crystal; space group; system; method; volume per atom [A^3/atom]
TiAu4; I4/m; -1.5% uniaxial strain along [100]; r²SCAN-L; 17.3